DFT results

formula	case	functional	quadrupole coupling eQVzz/h of ²⁷Al [MHz]	net spin on the atom (in its Voronoi cell) [electrons]
w-AlN	calcium atom occupying an aluminum lattice site adjacent to a boron atom occupying an aluminum lattice site, charge +1, spin 1, about C1 symmetry, nucleus: Al with 4 N at 1.83 to 1.91 Å, 1.91 Å from the atom with the most spin	r²SCAN on HSE06 geometries	6.05	-0.003